Calculated properties

Formula & Symmetry & Case & Method & Result \\
\hline
Cs2SeBr2Cl4 & I4/mmm, tetragonal & - & HSE06 & calculated band gap 2.72 eV \\
BaAlGeH & P3m1, trigonal & temperature: 300, bands: hse06, carriers: holes, doping: 19 & phonons at Γ and the response to a field (r2SCAN) & static permittivity, as AMSET was given it 18.0; polar phonon's effective energy 28 meV \\
ordered Hg0.5Cd0.5O & C2/m, monoclinic & - & r2SCAN+D4 & density-of-states mass of the electrons 0.54 mₑ; electrons' least distance to the next band, among the states near their edge 3.74 eV; electron mass in the lightest direction 0.29 mₑ; electron mass in the heaviest direction 1.04 mₑ; electrons' distance to the next band at their edge 3.89 eV; density-of-states mass of the holes 2.69 mₑ \\
PdSbPo & Pca21, orthorhombic & - & r2SCAN+rVV10 & net moment 0.00 μB/atom \\